Simulation summary

Within rev-vdW-DF2, cyclo-BBB adsorbed on Ir(211) (remark: some starts fell apart, so it may be short-lived) is found to have a shortest B-Ir distance (adsorbate B, surface Ir) of 2.04 Å and a largest B-B bond length inside the adsorbate of 1.91 Å.